First-principles data

## Cu4SbAs in P4mm
MACE-MPA-0 (machine-learned potential) results
volume: 16 Å³ per atom

## Co6Cu in R-3m, +2% biaxial strain in the (0001) plane
PBEsol results
volume: 11 Å³ per atom

## GeSiO4 in Cm, -2% biaxial strain in the (100) plane
PBE results
volume: 19 Å³ per atom

## orthorhombic Fe$_3$Co$_3$Pb$_2$C$_2$ in Pmmm
PBEsol results
volume: 11 Å³ per atom

## monoclinic Pt$_3$Zn$_3$Ga$_2$ in Pm
PBE results
volume: 15 Å³ per atom

## monoclinic SnGe$_3$Se$_2$Te$_2$ in C2/m
PBEsol results
volume: 25 Å³ per atom

## MgZnO2 in P3m1, P3m1 order with 33% unlike pairs
PBEsol results
volume: 12 Å³ per atom

## cubic NaAg in Fd$\bar{3}$m
PBE results
volume: 22 Å³ per atom

## CSi3 in P3m1
LDA results
volume: 14 Å³ per atom

## orthorhombic RuCo$_2$Si$_6$ in Immm
PBE results
volume: 14 Å³ per atom

## rhombohedral In$_2$PAs in R3m
rSCAN results
volume: 27 Å³ per atom

## orthorhombic TaMoB$_4$ in Pmmm
LDA results
volume: 9 Å³ per atom

## Cd2Hg2STe3 in Pm, -2.4% biaxial strain in the (100) plane
Stillinger-Weber (force field) results
volume: 31 Å³ per atom

## monoclinic TiSi$_2$O$_6$ in C2, (100) biaxial strain, ε = +0.5%
PBE results
volume: 14 Å³ per atom

## monoclinic TiNbS$_4$ in P2$_1$/c
PBEsol results
volume: 19 Å³ per atom

## RbK₂VF₇ in P4/mbm, no. 127
PBE+U results
volume: 17 Å³ per atom